DFT results

Ge1 Mg6 Si1 Sn1 (Imm2, No. 44)
functional: DFT-HSE06
remark: doubtful: it includes the strain energy of another functional's geometry
Mg$_6$SiGe$_2$–Mg$_6$SiSn$_2$ mixing energy (Immm endmembers as reference): 7.056 meV/atom